Calculated properties

r2SCAN gives an In atom (bonded to 5 O; 3.51 Å from the defect) at an O vacancy holding one H (charge -1; as H on metal; the missing O was bonded to 3 In and 1 Ga; nearest metals In at 1.8 Å, Ga at 1.9 Å, In at 2.4 Å, In at 2.8 Å and In at 3.4 Å) in a-In–Ga–Zn–O with cation ratio In:Ga:Zn = 10:1:1 (remark: such values missed their lab check, which had only other elements; a learned potential made the glass; it may ionize in a larger cell; metals trap two of the electrons, and in HSE06 such forms are almost never as stable as charge +1) a ¹¹⁵In NQCC (C_Q) of -146 MHz and an asymmetry parameter of the nuclear quadrupole interaction of 0.76. harmonic transition-state theory on RPBE//rev-vdW-DF2 gives decomposition of surface-bound SiH$_3$OC(CH$_3$)(CHC(CH$_3$)(O)) to adsorbed acetylacetonate and adsorbed SiH$_3$ on ruthenium (10-11) (acac: acetylacetonate) (remark: a lower, chelated state may have been missed; the path may rise further; it probably has a faster way to split; only an estimate, as no saddle converged) a decadic logarithm of the forward rate coefficient in s⁻¹ at 200 °C of 11.0, a decadic logarithm of the forward rate coefficient in s⁻¹ at 300 °C of 11.3 and a decadic logarithm of the forward rate coefficient in s⁻¹ at 400 °C of 11.5. rev-vdW-DF2 predicts that the band of the bend of OH bonded to three Hf (the higher in wavenumber of 2 such; one mode per cell) at the reacting site before the step O-H* + O-HfCl3* → (O)2HfCl2* + HCl (earlier: HfCl4 binds at O-H and loses Cl as HCl; one surface proton had also moved) on hydroxylated monoclinic HfO$_2$(001) (bridging OH density 7.6 nm⁻²) (cell area 1.1 nm²) (remark: such values missed their lab check in r2SCAN+rVV10) has a harmonic vibrational wavenumber ν̃ of 792 cm⁻¹. r2SCAN on HSE06 geometries predicts that Ge on Al's site next to interstitial H in wurtzite AlN (P63mc) (charge -1, spin 1/2, about Cs symmetry) (remark: this charge is never the stable one) has a combined contribution of all aluminum atoms to the net spin magnetisation of 0.10 electrons, a combined contribution of all germanium atoms to the net spin magnetisation of 0.30 electrons, a combined contribution of all hydrogen atoms to the net spin magnetisation of 0.01 electrons and a combined contribution of all nitrogen atoms to the net spin magnetisation of 0.60 electrons. r2SCAN predicts that a freestanding 1.3 nm thick membrane with (110) surface orientation, made of scandium trialuminide (Pm-3m, No. 221) (9 atomic layers, Al-terminated on both sides, ordered O adlayer of 4.2 atoms/nm² on the top surface, T = 300 K, transport along [1-10]) (remark: not checked against measurements) has a width-normalized ballistic conductance of 5.86 G₀/nm, an area-specific ballistic conductance G$_{bal}$/A of 0.349 ×10¹⁵ S/m², a ballistic conductance per area normalized to the bulk value of 0.611, an electrical conductivity normalized to the bulk value for the same constant relaxation time of 0.291 and a G$_{bal}$/G$_{bal}$,clean along the same crystal direction of 0.818. HSE06 on r2SCAN+rVV10 geometries gives the polar Pca2₁ phase of HfO$_2$ with 3.12 cat.% Be and compensating vacancies on 1.56% of O sites (epitaxially strained to the (001) plane of the polar phase at +2% biaxial strain, in its own lowest-energy orientation, single Hf$_{31}$BeO$_{63}$ SQS) (remark: not checked against measurements) an energy of the highest filled state with respect to the polar Pca2_1 film's, with the anions as the alignment reference of -0.16 eV and a CBO with respect to the polar Pca21 film, aligned at the anions of 0.01 eV. HSE06-D3(BJ)//r2SCAN+rVV10 gives the ligand transfer F* + B(CH3)3 → CH3* + BF(CH3)2, which hands CH3 to a top Zr atom (originally bonded to 6 F) on β-ZrF4(100) (1.54 nm² cell) (remark: r2SCAN+rVV10 missed its lab check on barriers; a lower path may exist) an energy barrier from the adsorbed state of 0.52 eV, a TS energy relative to separated reactants of 0.21 eV, a reverse activation barrier relative to the adsorbed products of 0.23 eV and a max_(i<j) (E$_j$ − E$_i$) along the reaction path, including desorption of 1.02 eV. PBEsol gives rutile-phase TiO$_2$ doped substitutionally with 1 Gd in place of Ti and interstitially with 1 H per 16 formula units (lowest-energy configuration in the search, zero-stress geometry, symmetry P1, a ≤ b along the parent rutile axes) (remark: the same calculation in PBEsol on the r2SCAN+rVV10 structure missed its lab check; the rutile cell can't hold a distortion that may lower it) an ε$_∞$,aa of 6.79, a high-frequency dielectric constant along b of 6.77 and an ε$_∞$ along c of 7.93. BEEF-vdW + harmonic transition-state theory on rescaled rev-vdW-DF2 geometries and vibrations gives inward hopping of N at the Nb (110) facet (1.6 N atoms per nm², from the lowest-energy adsorption site to the lowest-energy subsurface site at depth ≤ 2.15 Å) (remark: the same calculation in rev-vdW-DF2 missed its lab check) a log10 of the rate coefficient in 1/s at 200 °C of -0.1, a log10 of the rate coefficient in 1/s at 300 °C of 2.2 and a log10 of the rate coefficient in 1/s at 400 °C of 3.8. r2SCAN predicts that MgZnO2 (Pmc21) with Si on 3.12% of the Zn sites (6.6×10²⁰ cm⁻³) (ordered alloy, periodic array of neutral dopants, at the undoped r2SCAN lattice, no spin-orbit coupling) (remark: not checked against measurements) has a height of the Fermi level above the conduction band bottom of 1.100 eV. HSE06 on r2SCAN geometries gives a Ga atom (bonded to 4 O and 1 H; to 5 O without the defect; 1.74 Å from the defect) at an O vacancy holding one H (charge -1; as H on metal; the missing O was bonded to 2 Ga and 2 Zn; nearest metals Zn at 1.3 Å, Ga at 1.9 Å, Ga at 2.4 Å, Zn at 2.5 Å and Zn at 2.9 Å) in a-In–Ga–Zn–O with cation ratio In:Ga:Zn = 1:1:4 (remark: such values missed their lab check; a learned potential made the glass; metals trap two of the electrons, and in HSE06 such forms are almost never as stable as charge +1) a ⁷¹Ga C_Q of -8.9 MHz. ωB97M-V/SMD//B3LYP-D4 with no outer waters gives the aqueous equilibrium [CeF4(H2O)3]⁻ + F⁻ ⇌ [CeF5]²⁻ + 3 H2O (remark: this method missed its lab check; the method's mean absolute error on like measurements is 9.3 log units) a binding constant expressed as log10 K at 25 °C of 11.6 and a standard Gibbs free energy of reaction at 25 °C of -66.1 kJ mol⁻¹. DD-r2SCAN gives O$_\text{F}$-V$_\text{F}$ in calcium fluoride (Fm-3m, No. 225) (lowest-energy structure taken separately for each charge) (remark: the supercell may bias an open shell's anisotropy; not checked against measurements) a lowest principal value of the elastic dipole tensor for q = +1, E$_F$ = E$_{VBM}$ (positive = expansive) of 1.2 eV, an intermediate principal value of the elastic dipole tensor (positive = expansive) for charge state +1, Fermi level at the VBM of 2.0 eV and a largest elastic dipole eigenvalue at charge +1, Fermi energy at the valence-band maximum (positive if the lattice expands) of 2.4 eV. r2SCAN gives an O atom (bonded to 2 In and 2 Zn; 2.94 Å from the defect) at an O vacancy (charge +2; the missing O was bonded to 2 In and 2 Zn; nearest metals Zn at 2.2 Å, In at 2.5 Å, Zn at 2.6 Å, In at 2.6 Å and Zn at 3.3 Å) in indium zinc oxide (amorphous, 1 In per 2 Zn) (remark: not checked against measurements; a learned potential made the glass; without the cell's charged background, about 0.2 eV higher per unit of positive charge; with the core hole its sign may differ) an O 1s binding energy shift without final-state effects, relative to the O average in the defect-free film of 0.30 eV and an O 1s binding energy shift in the initial-state approximation, relative to the same atom without the defect of 0.44 eV. PBEsol predicts that the band of the skeletal bend at N bonded to two C and two Mo (mixed with the antisymmetric Mo-N stretch of N bonded to two C and two Mo; the lower in wavenumber of 2 such; one mode per cell) at the reacting site after the step SiMe3(NMe2) → SiMe3* + NMe2* on bare Mo(110) (1.1 nm² cell) (remark: not checked against measurements; the product may have lower forms) has an absolute IR intensity A per cell (E-field perpendicular to the surface) of 0.0 km/mol. TASK on r2SCAN geometries predicts that MgZnO$_2$ in space group Pmc2₁ with 3.12% Sb substitution on the Zn sublattice, 6.6×10²⁰ cm⁻³ (ordered alloy, periodic neutral dopants, undoped r2SCAN lattice, site symmetry m, no SOC) (remark: the same calculation in HSE06 missed its lab check; another form is close in energy, and other methods may prefer it) has an optical bandgap increase with E$_F$ raised rigidly in the undoped host bands to give the same electron count of 0.695 eV, an optical effective mass of the undoped host in the rigid-band approximation at the same electron concentration of 0.459 m0 and an unscreened Drude plasma frequency of the pure host with equivalent rigid-band electron doping of 1.41 eV. DD-RSH-CAM gives the Be$_\text{Dy}$ defect in cubic dysprosium oxide (Wyckoff 8a site, 6-fold coordinated by O, mean neighbour distance 2.28 Å) (remark: this charge state isn't settled) a d$_{min}$(Be–O), q = +3 of 1.62 Å, a beryllium displacement from the lattice site in the +3 charge state of 0.91 Å, a d$_{min}$(Be–O), q = +2 of 1.61 Å, a beryllium displacement from the lattice site in the +2 charge state of 0.91 Å, a d$_{min}$(Be–O), q = 0 of 1.58 Å and a beryllium displacement from the lattice site in the 0 charge state of 1.06 Å. PBEsol gives the band of the symmetric B-H stretch of BH2 bonded to two Ge (one mode per cell) at the reacting site after the step B2H6(g) → BH3* + BH3(g) (at two bonded surface atoms (bare Ge and bare Ge)) on otherwise hydrogen-terminated Ge(110) surface (cell area 1.4 nm²) (remark: the product may have lower forms) a mean length of the bonds involved in the stretch of 1.207 Å. ωB97M-V/SMD//B3LYP-D4 gives the acetic acid-assisted hydrolysis of the Si-N bond of Si(NH$_2$)$_3$-N(SiH$_3$)$_2$ (a cluster model of silicon nitride) in aqueous solution (3 added explicit waters, c(etchant) = 1 mol/L, along the associative path) (remark: this method missed its lab check; no saddle was found, so a constrained structure stands in for it) a free energy of the Si–O bond-forming transition state TS1 relative to the isolated reactants at 25 °C of 22.9 kJ mol⁻¹. r2SCAN ΔSCF gives an O atom (neighbours In at 2.05 Å (which has 5 O), In at 2.09 Å (6 O), In at 2.29 Å (4 O); 2.26 Å from the defect) at an O vacancy with one H 3.4 Å away (charge -1; as H on metal; the missing O was bonded to 3 In and 1 Zn; the metals nearest to the vacant site are Ga at 1.6 Å, In at 1.7 Å, In at 2.4 Å, Zn at 3.0 Å and In at 3.6 Å) in a-In–Ga–Zn–O with cation ratio In:Ga:Zn = 2:1:1 (remark: not checked against measurements; a learned potential made the glass; metals trap two of the electrons, and in HSE06 such forms are almost never as stable as charge +1; without the cell's charged background, about 0.2 eV higher per unit of positive charge) an E$_B$(O 1s) − ⟨E$_B$(O 1s, defect-free film)⟩ of -1.00 eV. harmonic transition-state theory on rev-vdW-DF2 gives the reaction Ni(CH2CHCH2)(Cp)* → Ni(Cp)* + CH2CHCH2* on Al/Ni-terminated NiAl(110) precovered with 22.4 Ni per nm² (surface cell area 0.94 nm²) (remark: this method missed its lab check on clean surfaces' barriers; the surface itself rearranges; the program warned about an electronic state; an adsorbate's ring lies on the surface, and has nearly left its metal; an adsorbed state may be short-lived; the layer rearranges into a higher form than its reference, and a lower one may exist; only an estimate, as no saddle converged; may be too fast, as any rise to the separated fragments isn't counted) a decadic logarithm of the forward rate coefficient in s⁻¹ at 200 °C of 11.2, a decadic logarithm of the forward rate coefficient in s⁻¹ at 300 °C of 11.5 and a decadic logarithm of the forward rate coefficient in s⁻¹ at 400 °C of 11.7. DD-RSH-CAM gives the Rh$_\text{Y}$ defect in rhombohedral yttrium oxyfluoride (R-3m, No. 166) a d$_{min}$(Rh–O), q = 0 of 1.95 Å, a rhodium displacement from the lattice site in the 0 charge state of 0.23 Å, a d$_{min}$(Rh–O), q = -1 of 1.97 Å, a rhodium displacement from the lattice site in the -1 charge state of 0.96 Å, a d$_{min}$(Rh–O), q = -2 of 2.04 Å and a rhodium displacement from the lattice site in the -2 charge state of 1.19 Å. HISS gives an O vacancy near the interface of amorphous Y2O3 on amorphous SiO2 (2.7 Å into the amorphous Y2O3 from interface 1, at a site bonded to 4 Y) (remark: one site in one model; a nearby site is lower; a lower state of another sort isn't counted; the same calculation in HSE06 missed its lab check) a U_eff (q = 0) of 0.87 eV. LAK on r2SCAN geometries predicts that the 12 Zn atoms in amorphous Ga-Zn oxide (Ga:Zn = 5:1) (defect-free, quenched sample 8) (remark: such values missed their lab check; a learned potential made the glass) has an avg. ⁶⁷Zn QCC magnitude (C_Q, all sites) of 18.3 MHz, an average magnitude of C_Q(⁶⁷Zn) for the 9 Zn atoms bonded to 4 O of 19.7 MHz and an average magnitude of C_Q(⁶⁷Zn) for the 3 Zn atoms bonded to 5 O of 14.2 MHz.